DFT results

Al6 Lu1 O12 Y1 (P1) by GGA-PBE => calculated E$_g$^dir 3.976 eV